Calculations on a sheet of PbO (+6% uniaxial strain in its plane, at right angles to a shortest lattice vector) with DFT-PBE yield an E_strain of 0.487 meV atom⁻¹ and a 2D uniaxial stress σ (positive in tension) of 0.160 N/m.